Simulation summary

## AgHS (Aem2)
rev-vdW-DF2 results
remark: doubtful: it includes the strain energy of another functional's geometry
E_f: -0.13 eV atom⁻¹

## Co₂PtAl₃ (P4/mmm, tetragonal)
PBEsol results
E_f: -0.72 eV atom⁻¹

## orthorhombic calcium titanate (Pnma, orthorhombic)
LDA results
remark: doubtful: it includes the strain energy of another functional's geometry
E_f: -3.53 eV atom⁻¹
experiment: formation enthalpy -397.4 kcal/mol

## Ba₂Sr₂PbGeS₈ (Pm, monoclinic)
r2SCAN results
E_f: -1.57 eV atom⁻¹

## ZrGe5N8 (I-4)
PBEsol results
E_f: -0.31 eV atom⁻¹

## Zr₅AgSn₃ (P6₃/mcm, hexagonal)
HSE06 results
E_f: -0.57 eV atom⁻¹

## Hf₂Al (P6₃/mmc, hexagonal)
r2SCAN-L results
E_f: -0.29 eV atom⁻¹

## Mo₃CAs (Cmcm, orthorhombic)
LDA results
remark: doubtful: it includes the strain energy of another functional's geometry
E_f: -0.11 eV atom⁻¹

## ordered In₀.₂₅Al₀.₆₂₅Ga₀.₁₂₅Se₀.₅S₀.₅ (Cm, monoclinic)
rVV10 results
E_f: -0.74 eV atom⁻¹

## Fe2CoAl (F-43m)
optB88-vdW results
remark: doubtful: it includes the strain energy of another functional's geometry
E_f: -0.25 eV atom⁻¹

## Ti₂ZrMoSe₇Te (Pm, monoclinic)
HSE06 results
remark: doubtful: it includes the strain energy of another functional's geometry
E_f: -1.01 eV atom⁻¹

## Pd5Au4Ag2 (P-1)
PBEsol results
E_f: -0.09 eV atom⁻¹

## Ta₃Zn₂N (P4₁32, cubic)
PBEsol results
E_f: -0.61 eV atom⁻¹

## PbZrSe3 (Pnma)
SevenNet-l3i5 (machine-learned potential) results
E_f: -1.01 eV atom⁻¹

## ZrMo₂N₃ (P6₃/mcm, hexagonal)
LDA results
remark: doubtful: it includes the strain energy of another functional's geometry
E_f: -1.14 eV atom⁻¹

## sodium hexafluorotitanate (P3̄1m, trigonal)
PBEsol results
E_f: -3.20 eV atom⁻¹